Simulation summary

Crystal; System; Method; Remark; Interlayer spacing (between the lower CoSi and the TaN) [Å]; Shortest Si-Ta distance (between the lower CoSi and the TaN) [Å]; Shortest Co-N distance (between the lower CoSi and the TaN) [Å]
the B20 CoSi(001) / 7 atomic planes of N-terminated rock-salt TaN(111) / B20 CoSi(001) junction; listed from the bottom up, matched at 5:12:5 surface cells, strained by up to 2.7%, each crystal's close-packed rows turned from the last one's by 7° then 7°; r2SCAN; "an idealized interface; a layer is distorted or partly rebuilt"; 2.78; 2.56; 2.05